Calculated properties

C14H14O2 in P-1
functional: r2SCAN+rVV10
m_e* at 2° from a: 1.7 mₑ
effective electron mass at 3° to the b* axis: 2.9 mₑ
conduction-band effective mass at 6° from the normal to the (001) plane: 26 mₑ